- clean AlAs(110), neutral Se atom on As's site, 1.36 nm² cell: RPBE//r2SCAN+rVV10 (remark: r2SCAN+rVV10 missed its lab check; may include the trapping of the dopant's carrier) E_seg(6→surface), negative = favourable -0.69 eV, segregation energy from the sixth atomic layer to the second atomic layer, negative if favourable -0.03 eV, total-energy difference E_3rd layer − E_6th layer -0.33 eV, E(layer 4) − E(layer 6) -0.25 eV
- Cl-covered Ge(110), neutral N atom on Ge's site, 1.36 nm² supercell: rev-vdW-DF2//r2SCAN+rVV10 (remark: r2SCAN+rVV10 missed its lab check; includes a rearrangement of the surface; includes the strain of a crowded layer; other bonds change too; the dopant has lost some of that site's bonds) E_seg(6→surface), negative = favourable -0.72 eV